Computed values

Compound; Case; Method; Remark; Overall reaction energy per atom removed [eV]
β-ZrF4(-111); reaction Zr* + 4 F* + 4 HNMe2(g) → Zr vacancy + Zr(NMe2)4(g) + 4 HF(g) at a top Zr atom (originally bonded to 6 F), 1.80 nm² cell; ωB97M-V//r²SCAN+rVV10; r2SCAN+rVV10 missed its lab check on which materials etch; 7.67
SnF4(001) surface; reaction Sn* + 4 F* + 4 Htfac(g) → Sn vacancy + Sn(tfac)4(g) + 4 HF(g) (tfac = trifluoroacetylacetonate) at a top Sn atom (originally bonded to 6 F), surface area of 1.65 nm² per cell; HSE06-D3(BJ)//r²SCAN+rVV10; r2SCAN+rVV10 missed its lab check on which materials etch; 4.19
CaF2(111) surface; reaction Ca* + 2 F* + pyridine(g) → Ca vacancy + CaF2(py)(g) (py = pyridine) at a top Ca atom (originally bonded to 7 F), surface area of 1.52 nm² per cell; ωB97M-V//r²SCAN+rVV10; not checked against measurements; 5.54
α-AlF3(01-12) at the pentacoordinated surface site; reaction Al* + 3 F* + 2 CF3COOH(g) → Al vacancy + AlF(CF3COO)2(g) + 2 HF(g) at a top Al atom (originally bonded to 5 F), surface area of 1.92 nm² per cell; HSE06-D3(BJ)//r²SCAN+rVV10; r2SCAN+rVV10 missed its lab check on which materials etch; 5.16